Computed values

CaPbZnCl6 (space group P-31c) by r²SCAN+rVV10 → electrons per atom (filled shells, Pb 6s) 2.0, band centre from the valence band top (filled shells, Pb 6s) -5.86 eV, electrons per atom (filled shells, Pb 6p) 1.2, electrons per atom (filled shells, Zn 3d) 10, band centre from the valence band top (filled shells, Zn 3d) -5.26 eV, electrons per atom (filled shells, Cl 3p) 5.6
Ce<sub>2</sub>NpN<sub>2</sub>Se<sub>2</sub> (space group C2/m) by r2SCAN → electrons per atom (filled shells, Np 5f) 4.1, band centre from the Fermi level (filled shells, Np 5f) -1.29 eV, electrons per atom (filled shells, N 2p) 3.7, band centre from the Fermi level (filled shells, N 2p) -3.45 eV, electrons per atom (filled shells, Se 4p) 4.6, band centre from the Fermi level (filled shells, Se 4p) -3.56 eV
CaNiAs<sub>2</sub> (space group P4/nmm) by r2SCAN → electrons per atom (filled shells, Ni 3d) 8.9, band centre from the Fermi level (filled shells, Ni 3d) -2.28 eV, electrons per atom (filled shells, As 4s) 1.8, band centre from the Fermi level (filled shells, As 4s) -11.09 eV, electrons per atom (filled shells, As 4p) 3.9, band centre from the Fermi level (filled shells, As 4p) -3.25 eV
Ni<sub>3</sub>Cu<sub>2</sub>Ge<sub>2</sub> (space group R-3m) by r2SCAN → electrons per atom (filled shells, Ge 4p) 3.2, band centre from the Fermi level (filled shells, Ge 4p) -4.43 eV
AgIn12Ga6 (space group R-3) by r2SCAN → electrons per atom (filled shells, Ag 4d) 9.8, band centre from the Fermi level (filled shells, Ag 4d) -5.07 eV, electrons per atom (filled shells, In 5s) 1.2, band centre from the Fermi level (filled shells, In 5s) -4.92 eV, electrons per atom (filled shells, In 5p) 1.8, band centre from the Fermi level (filled shells, In 5p) -3.57 eV
V<sub>2</sub>Pd<sub>8</sub>Cu (space group Immm) by r2SCAN → electrons per atom (filled shells, V 3d) 3.7, band centre from the Fermi level (filled shells, V 3d) -2.39 eV, electrons per atom (filled shells, Pd 4d) 9.3, band centre from the Fermi level (filled shells, Pd 4d) -3.17 eV, electrons per atom (filled shells, Cu 3d) 9.8, band centre from the Fermi level (filled shells, Cu 3d) -2.30 eV
Ba2AuIn (space group P4/mmm) by r2SCAN → electrons per atom (filled shells, Ba 5p) 6.0, band centre from the Fermi level (filled shells, Ba 5p) -14.08 eV, electrons per atom (filled shells, Au 5d) 9.9, band centre from the Fermi level (filled shells, Au 5d) -4.32 eV, electrons per atom (filled shells, In 5s) 1.7, band centre from the Fermi level (filled shells, In 5s) -4.88 eV
CsInF4 (space group Pbcm) by r2SCAN → electrons per atom (filled shells, Cs 5p) 5.9, band centre from the valence band top (filled shells, Cs 5p) -4.07 eV, electrons per atom (filled shells, In 5s) 0.4, band centre from the valence band top (filled shells, In 5s) -3.99 eV, electrons per atom (filled shells, In 5p) 0.5, band centre from the valence band top (filled shells, In 5p) -2.43 eV
Ni<sub>8</sub>Al<sub>2</sub>P (space group Immm) by r2SCAN → electrons per atom (filled shells, Ni 3d) 8.9, band centre from the Fermi level (filled shells, Ni 3d) -2.01 eV, electrons per atom (filled shells, Al 3p) 2.6, band centre from the Fermi level (filled shells, Al 3p) -4.01 eV, electrons per atom (filled shells, P 3p) 3.8, band centre from the Fermi level (filled shells, P 3p) -5.74 eV
PdRhTeO<sub>6</sub> (space group P-31c) by r2SCAN → electrons per atom (filled shells, Pd 4d) 8.2, band centre from the Fermi level (filled shells, Pd 4d) -3.02 eV, electrons per atom (filled shells, Rh 4d) 7.1, band centre from the Fermi level (filled shells, Rh 4d) -2.83 eV, electrons per atom (filled shells, Te 5s) 0.8, band centre from the Fermi level (filled shells, Te 5s) -10.48 eV
Nb<sub>3</sub>SIBr<sub>6</sub> (space group P3m1) by r²SCAN+rVV10 → electrons per atom (filled shells, Br 4p) 5.2, band centre from the valence band top (filled shells, Br 4p) -3.51 eV
KCoAlCl<sub>6</sub> (space group C2) by r²SCAN+U+rVV10 → electrons per atom (filled shells, K 3p) 6.0, band centre from the valence band top (filled shells, K 3p) -11.58 eV, electrons per atom (filled shells, Co 3d) 7.2, band centre from the valence band top (filled shells, Co 3d) -2.74 eV, electrons per atom (filled shells, Al 3p) 1.5, electrons per atom (filled shells, Cl 3p) 5.5